Simulation summary

Si supercell with 1 Si removed and 1 C, 1 N and 2 H inserted (q = −1, structure 735750) by PBEsol => total energy change from the initial state -1.41 eV